When NaMoP2O7 (P21/c) is calculated with r2SCAN+U, the elastic constant (C46) is -14.1 GPa.
When Ca3Rh2Zn3 (Cmcm) is calculated with r²SCAN, the nearest neighbours (Rh–Zn) is 2.47 Å, the nearest neighbours (Ca–Zn) is 2.96 Å and the nearest neighbours (Ca–Rh) is 3.02 Å.
When sodium neodymium holmium selenide (Na3NdHo2Se6) (No. 12) is calculated with r2SCAN+rVV10, the hole mass (along b) is 0.64 m_e, the hole mass (along a) is 0.65 m_e and the hole mass (normal to the ab plane) is 2.1 m_e.
When yttrium vanadium oxide (Y3VO6) (No. 36) is calculated with r2SCAN+U, the elastic constant (C11) is 240 GPa, the elastic constant (C12) is 93.7 GPa, the elastic constant (C13) is 67.0 GPa, the elastic constant (C22) is 266 GPa, the elastic constant (C23) is 49.0 GPa and the elastic constant (C33) is 253 GPa.
We ran r²SCAN on WFe2 Laves phase and found that its net moment is 1.73 μB per atom.
We ran r²SCAN on sodium lithium lanthanum arsenide (NaLi2LaAs2) (No. 164) and found that its electrons per atom (filled shells, La 5d) is 1.9, its electrons per atom (filled shells, La 4f) is 0.2, its band centre from the valence band top (filled shells, La 4f) is -1.13 eV, its electrons per atom (filled shells, As 4s) is 1.6, its band centre from the valence band top (filled shells, As 4s) is -9.72 eV and its electrons per atom (filled shells, As 4p) is 4.4.
When the Fe-Pd-Pt-Zn compound FePdPtZn (No. 119) is calculated with r²SCAN, the mean Bader charge (Fe) is 0.82 e, the mean Bader charge (Pd) is -0.40 e, the mean Bader charge (Pt) is -0.92 e and the mean Bader charge (Zn) is 0.51 e.
When the 121Sb Mössbauer spectrum of ytterbium cadmium antimonide (YbCd2Sb2) (No. 164) is calculated with r2SCAN+rVV10, the isomer shift against InSb (Sb) is 0.96 mm/s, the quadrupole coupling (Sb) is -0.65 mm/s, the field gradient Vzz (Sb) is 1.48 ×10²¹ V/m² and the field gradient's asymmetry (Sb) is 0.00.
We ran r²SCAN on magnesium palladium arsenide (Mg4Pd3As) (No. 166) and found that its states at the Fermi level per eV per atom of its element (Pd 4d) is 0.18, its states at the Fermi level per eV per atom of its element (As 4s) is 0.036 and its states at the Fermi level per eV per atom of its element (As 4p) is 0.41.
When silver manganese indium sulfide (AgMn2InS4) (No. 121) is calculated with r²SCAN, the quadrupole coupling size (S) is 10.2 MHz and the highest NQR line (S) is 5.12 MHz.
When RbClF4 (C2/c) is calculated with HSE06, the computed least direct gap is 5.67 eV and the computed band gap with spin-orbit coupling is 5.64 eV.
When titanium tungsten carbide (Ti3WC4) (No. 139) is calculated with r²SCAN, the elastic constant (C11) is 643 GPa, the elastic constant (C12) is 133 GPa, the elastic constant (C13) is 131 GPa, the elastic constant (C33) is 630 GPa, the elastic constant (C44) is 209 GPa and the elastic constant (C66) is 210 GPa.